Simulation summary

Within r2SCAN+rVV10, the (10$\bar{1}$1) In$_5$NaS$_8$ surface (space group R$\bar{3}$m, rhombohedral) (remark: perhaps lowered by a distortion) is found to have a surface energy σ of 0.30 J m⁻².

the (112) CuRbBr$_2$ surface (space group Cmcm, orthorhombic) was studied in r2SCAN+rVV10, where its surface energy σ equals 0.28 J m⁻².

Within r2SCAN meta-GGA, the (011) weberite-type calcium pyroantimonate surface (remark: may be polar) is found to have a surface energy σ of 1.68 J m⁻².

Within r2SCAN+rVV10, the (101) GaNdSrO$_4$ surface (space group I4mm, tetragonal) (remark: may be polar) is found to have a surface energy σ of 1.53 J m⁻².

the (010) Nb$_5$Ge surface (space group Cmmm, orthorhombic) was studied in r2SCAN meta-GGA, where its surface energy σ equals 1.85 J m⁻².

the (001) AlMn$_4$V$_3$ surface (space group Pmmm, orthorhombic) was studied in r2SCAN+rVV10, where its surface energy σ equals 2.25 J m⁻².

the (111) Ir$_2$Mn surface (space group Cm, monoclinic) was studied in r2SCAN+rVV10, where its surface energy σ equals 2.80 J m⁻².

the (010) Co$_7$Fe$_3$ surface (space group C2/m, monoclinic) was studied in r2SCAN meta-GGA, where its surface energy σ equals 2.53 J m⁻².

the (010) BiRhCa surface (space group Pnma, orthorhombic) was studied in r2SCAN+rVV10, where its surface energy σ equals 1.01 J m⁻².

The (001) surface of ZrTi2Sb (space group P42/mmc) was studied in r2SCAN meta-GGA, where its surface energy σ equals 1.48 J m⁻².

Within r2SCAN meta-GGA, the (001) surface of CaWO4 (space group I41/a) is found to have a surface energy σ of 0.58 J m⁻².

the (221) PtMg$_6$ surface (space group Cmcm, orthorhombic) was studied in r2SCAN meta-GGA, where its surface energy σ equals 0.91 J m⁻².

Within r2SCAN+rVV10, the (201) surface of MgSb4Se7 (space group C2/m) is found to have a surface energy σ of 0.36 J m⁻².

the (001) Sc$_4$SbTe$_3$ surface (space group I4/mmm, tetragonal) was studied in r2SCAN+rVV10, where its surface energy σ equals 0.56 J m⁻².

Within r2SCAN+rVV10, the (12$\bar{3}$2) ScBi$_3$Se$_6$ surface (space group R$\bar{3}$, rhombohedral) is found to have a surface energy σ of 0.45 J m⁻².

Within r2SCAN meta-GGA, the (0001) W$_2$InRbO$_8$ surface (space group P$\bar{3}$m1, trigonal) (remark: may be polar) is found to have a surface energy σ of 0.78 J m⁻².

the (101) Cd$_3$Na surface (space group Fm$\bar{3}$m, cubic) was studied in r2SCAN+rVV10, where its surface energy σ equals 0.63 J m⁻².

Within r2SCAN meta-GGA, the (12$\bar{3}$2) Fe$_8$Mn surface (space group R$\bar{3}$, rhombohedral) is found to have a surface energy σ of 2.22 J m⁻².

the (10$\bar{1}$0) Ti$_4$ZnN$_3$ surface (space group P6$_3$/mmc, hexagonal) was studied in r2SCAN meta-GGA, where its surface energy σ equals 1.78 J m⁻².

Within r2SCAN+U, the (100) MoNaK$_2$F$_6$ surface (space group Fm$\bar{3}$m, cubic) is found to have a surface energy σ of 0.44 J m⁻².

Within r2SCAN+rVV10, the (110) SnBeTl$_2$Te$_4$ surface (space group I$\bar{4}$2m, tetragonal) (remark: may be polar) is found to have a surface energy σ of 0.55 J m⁻².

The (010) surface of Ga4P3N (space group Amm2) was studied in r2SCAN+rVV10, where its surface energy σ equals 0.95 J m⁻².

The (001) surface of Zr3Sb (space group I-4) was studied in r2SCAN meta-GGA, where its surface energy σ equals 1.50 J m⁻².

The (010) surface of Y4HgTe3 (space group Cmmm) was studied in r2SCAN+rVV10, where its surface energy σ equals 0.76 J m⁻².